{"formula": "GaAgS2", "sg": "P3m1", "case": "+3% uniaxial deformation along [11-20]", "xc": "GGA-PBEsol", "total energy per atom referenced to zero strain [meV atom⁻¹]": 3.052, "uniaxial stress (tension positive) [GPa]": 1.758}
{"formula": "SnZnCl6", "sg": "R-3", "case": "+3% equibiaxial strain in (0001), other strain components zero", "xc": "GGA-PBEsol", "total energy per atom referenced to zero strain [meV atom⁻¹]": 5.359, "mean in-plane stress σ∥ (positive = tensile) [GPa]": 1.349}
{"formula": "hexagonal BN", "case": "+0.5% uniaxial deformation along [1-100]", "xc": "rev-vdW-DF2", "total energy per atom referenced to zero strain [meV atom⁻¹]": 0.545, "uniaxial stress (tension positive) [GPa]": 4.144}
{"formula": "Ba2In2O5", "sg": "Ima2", "case": "-1% uniaxial strain along [010]", "xc": "GGA-PBEsol", "total energy per atom referenced to zero strain [meV atom⁻¹]": 0.582, "uniaxial stress (tension positive) [GPa]": -0.959}
{"formula": "InNbO4", "sg": "P2/c", "case": "-1.6% uniaxial strain along [100]", "xc": "r²SCAN", "total energy per atom referenced to zero strain [meV atom⁻¹]": 1.544, "uniaxial stress (tension positive) [GPa]": -2.289}
{"formula": "NiTa3W2", "sg": "P4/mmm", "case": "shear strain of +6.75% between the [001] and [100] directions", "xc": "MACE-MPA-0 (machine-learned potential)", "total energy per atom referenced to zero strain [meV atom⁻¹]": 16.37, "shear component of the stress tensor [GPa]": 4.885}
{"formula": "PtNiTe10", "sg": "C2/m", "case": "biaxial ε∥ = -2%, (001) plane", "xc": "SevenNet-l3i5 (machine-learned potential)", "total energy per atom referenced to zero strain [meV atom⁻¹]": 3.322, "mean in-plane stress σ∥ (positive = tensile) [GPa]": -0.917}
{"formula": "AgPtF6", "sg": "R-3", "case": "+2% uniaxial deformation along [1-100]", "xc": "PET-MAD-S 1.6 (machine-learned potential)", "total energy per atom referenced to zero strain [meV atom⁻¹]": -0.292, "uniaxial stress (tension positive) [GPa]": 0.156}
{"formula": "Al4N2AsSb", "sg": "Pmm2", "case": "biaxial ε∥ = +1%, (100) plane", "xc": "r²SCAN", "remark": "doubtful: the k-mesh, or the interpolation on it, may be too coarse", "total energy per atom referenced to zero strain [meV atom⁻¹]": 2.303, "mean in-plane stress σ∥ (positive = tensile) [GPa]": 1.960}
{"formula": "WV3CN2", "sg": "Imm2", "case": "biaxial ε∥ = +2.4%, (010) plane", "xc": "r²SCAN", "remark": "doubtful", "total energy per atom referenced to zero strain [meV atom⁻¹]": 24.53}
{"formula": "Nb3W3Mo2", "sg": "Cmm2", "case": "+3% uniaxial strain along [100], other dimensions held", "xc": "SevenNet-l3i5 (machine-learned potential)", "total energy per atom referenced to zero strain [meV atom⁻¹]": 14.67, "uniaxial stress (tension positive) [GPa]": 9.040}
{"formula": "Ba2KO6I", "sg": "R-3", "case": "under uniaxial strain of +1.6% in the [11-20] direction, other dimensions fixed", "xc": "SevenNet-l3i5 (machine-learned potential)", "total energy per atom referenced to zero strain [meV atom⁻¹]": 1.131, "uniaxial stress (tension positive) [GPa]": 1.323}
{"formula": "PbPt5P", "sg": "P4/mmm", "case": "+2.4% equibiaxial strain in (110), other strain components zero", "xc": "PET-OMat-S (machine-learned potential)", "total energy per atom referenced to zero strain [meV atom⁻¹]": 21.54, "mean in-plane stress σ∥ (positive = tensile) [GPa]": 8.079}
{"formula": "C2H2N4O12", "sg": "P21/c", "case": "biaxial ε∥ = +2.4%, (010) plane", "xc": "PET-OMat-S+D3(BJ) (machine-learned potential)", "total energy per atom referenced to zero strain [meV atom⁻¹]": 0.615, "mean in-plane stress σ∥ (positive = tensile) [GPa]": 0.269}
{"formula": "Cu2Ni3Co3", "sg": "Pmn21", "case": "shear strain of +2.25% between the [010] and [100] directions", "xc": "EAM (force field)", "total energy per atom referenced to zero strain [meV atom⁻¹]": 0.978, "shear component of the stress tensor [GPa]": 1.230}
{"formula": "CuAu5In2", "sg": "Pmm2", "case": "-2% biaxial strain in the (010) plane", "xc": "GGA-PBEsol", "total energy per atom referenced to zero strain [meV atom⁻¹]": 3.846, "mean in-plane stress σ∥ (positive = tensile) [GPa]": -1.509}
{"formula": "NiMo2Si2", "sg": "C2/m", "case": "+2% uniaxial strain along [001]", "xc": "PET-OMat-S (machine-learned potential)", "total energy per atom referenced to zero strain [meV atom⁻¹]": -0.473, "uniaxial stress (tension positive) [GPa]": 1.044}
{"formula": "Cd2Zn5Te7", "sg": "R3m", "case": "+1% biaxial strain in the (0001) plane, other dimensions held", "xc": "GGA-PBEsol", "total energy per atom referenced to zero strain [meV atom⁻¹]": 1.692, "mean in-plane stress σ∥ (positive = tensile) [GPa]": 1.045}
{"formula": "Co4P4Se3S", "sg": "R3", "case": "biaxial ε∥ = +1%, (11-20) plane", "xc": "r²SCAN", "total energy per atom referenced to zero strain [meV atom⁻¹]": 2.866, "mean in-plane stress σ∥ (positive = tensile) [GPa]": 3.320}
{"formula": "Ca2Au5Al2", "sg": "P4/mmm", "case": "+1% biaxial strain in the (100) plane, other dimensions held", "xc": "SG4", "total energy per atom referenced to zero strain [meV atom⁻¹]": 2.250, "mean in-plane stress σ∥ (positive = tensile) [GPa]": 1.861}
{"formula": "TaTi3C2Ge2", "sg": "Pmm2", "case": "+1.6% uniaxial strain along [001]", "xc": "r2SCAN-L", "total energy per atom referenced to zero strain [meV atom⁻¹]": 2.519, "uniaxial stress (tension positive) [GPa]": 3.903}
{"formula": "Al4Ga3P6As", "sg": "R3m", "case": "biaxial ε∥ = +1.2%, (0001) plane", "xc": "MACE-MPA-0 (machine-learned potential)", "total energy per atom referenced to zero strain [meV atom⁻¹]": 3.459, "mean in-plane stress σ∥ (positive = tensile) [GPa]": 2.154}
{"formula": "face-centered cubic Ir", "case": "+3% equibiaxial strain in (110), other strain components zero", "xc": "PET-OMAD-S (machine-learned potential)", "total energy per atom referenced to zero strain [meV atom⁻¹]": 62.83, "mean in-plane stress σ∥ (positive = tensile) [GPa]": 22.58}
{"formula": "GeC", "sg": "P63/mmc", "case": "-2.4% uniaxial strain along [0001]", "xc": "rev-vdW-DF2", "total energy per atom referenced to zero strain [meV atom⁻¹]": 1.337, "uniaxial stress (tension positive) [GPa]": -0.837}